Simulation summary

According to BEEF-vdW on rev-vdW-DF2 geometries, an ordered monolayer of the sulfonic acid C10H5F17O3S (R-SO3H → RSO3* + ½ H2, R = 1H,1H,2H,2H-perfluorodecyl) on bare TiN(100) surface (remark: this kind of calculation missed its lab check) has a grafting density σ with minimum energy per molecule (σ = 2.8, 3.2 or 3.74) of 2.80 molecules/nm². At the optB88-vdW on rev-vdW-DF2 geometries level, an ordered monolayer of the thiol C7H8S (R-SH → RS* + ½ H2, R = benzyl) on unmodified iridium (111) (remark: this kind of calculation missed its lab check) shows a grafting density σ with minimum energy per molecule (σ = 3.93, 4.49 or 5.24) of 3.93 molecules/nm². At the optB88-vdW on rev-vdW-DF2 geometries level, an ordered monolayer of the amine C8H19N (R-NH2 → RNH2*, R = octyl) on unmodified gold (111) (remark: this kind of calculation missed its lab check; without the herringbone reconstruction; at one density or more, not every molecule is bonded to the surface) shows a grafting density σ with minimum energy per molecule (σ = 3.92, 4.58 or 5.49) of 5.49 molecules/nm². At the optB88-vdW on rev-vdW-DF2 geometries level, an ordered monolayer of the amine C4H11N (R-NH2 → RNH2*, R = butyl) on bare Ni(111) (remark: this kind of calculation missed its lab check) shows a grafting density σ with minimum energy per molecule (σ = 3.85, 4.81 or 5.5) of 4.81 molecules/nm². According to rev-vdW-DF2, an ordered monolayer of the carboxylic acid C7HF5O2 (R-COOH → RCOO* + H*, R = pentafluorophenyl, H* on a surface anion) on bare ZnO(10-10) in the wurtzite structure (remark: this kind of calculation missed its lab check) has a grafting density σ with minimum energy per molecule (σ = 2.39, 2.98 or 3.98) of 2.98 molecules/nm². At the rev-vdW-DF2 level, an ordered monolayer of the carboxylic acid C11H5F17O2 (R-COOH → RCOO* + H*, R = 1H,1H,2H,2H-perfluorodecyl, H* on a surface anion) on β-Ga2O3, clean (010) surface (remark: this kind of calculation missed its lab check) shows a most favorable packing density by energy per molecule (1.46 or 2.91) of 1.46 molecules/nm².